Simulation summary

| formula | case | theory | remark | shift in electron barrier height (positive if the EWF increases) [eV] |
|---|---|---|---|---|
| C_N in the TiN(001)–m-HfO2(010)–TiN(001) capacitor stack | at interface 1 in the electrode's terminating plane, bound to 5 Ti, defect density 9.4×10¹³ per cm² | HSE06 | one site in one model; only its sign was checked against measurements | 0.01 |
| Cl substituting for O in a stack of orthorhombic Hf0.5Zr0.5O2 sandwiched between TiN(111) electrodes | N = 6.3×10¹³ cm⁻², 1.6 Å from the electrode's outermost plane at interface 1, site with 3 Ti and 1 Zr bonds | LAK | one site in one model; the defect moves or rebonds away from this site; the oxide holds a little charge at the Fermi level; only its sign was checked against measurements | -0.02 |